| compound | case | theory | remark | total binding energy of the two coadsorbed reactants relative to the free molecules and surface (negative if bound) [eV] | net energy change from separated reactants to separated products at the best site located [eV] |
|---|---|---|---|---|---|
| amorphous SiO2 with 1.4 free OH per nm² | etch step (*O)3SiF + HF(g) + H2O(g) → (*O)2SiF2 + *OH + H2O(g) (HF breaking the Si-O back bond, with H2O as the proton's relay), at the Si that starts bonded to F at 1.58, O at 1.63, O at 1.63 and O at 1.65 Å, whose 1.65 Å bond breaks, 1.45 nm² cell | r2SCAN+rVV10 | not checked against measurements; one patch of a glass that a learned potential made; one site of one small amorphous model; the surface is metastable, as it has a lower form | -1.20 | -2.17 |